Formula & Symmetry & Method & Result \\
\hline
Sc$_3$Ga$_5$O$_{12}$ & Ia$\bar{3}$d, #230 & HSE06 hybrid DFT & E$_f$ -2.57 eV atom⁻¹ \\
In2Ti4N3 & R-3m & r2SCAN meta-GGA & ρ 6.49 g/cm^3; cohesive energy of the solid 5.59 eV atom⁻¹; total DOS at the Fermi energy 0.37 per eV per atom \\